Calculated properties

Q: What does HSE06 give for intermetallic SrAuIn(010) [Pnma, orthorhombic] (d<sub>slab</sub> = 7.1 Å)?
A: The calculated band gap is 0.00 eV.

Q: What does HSE06 give for intermetallic Ta<sub>2</sub>NbAl<sub>2</sub>(100) [P4/mbm, tetragonal] (d<sub>slab</sub> = 13.9 Å)?
A: The calculated band gap is 0.00 eV.

Task: estimate the HSE06 result for Al<sub>3</sub>Ga<sub>3</sub>SbP<sub>2</sub>As<sub>3</sub> [Cm, monoclinic].
Answer: calculated band gap 1.79 eV

Task: estimate the PBE0 result for Bi<sub>5</sub>SbTe<sub>9</sub> [Cm, monoclinic].
Answer: calculated band gap 1.24 eV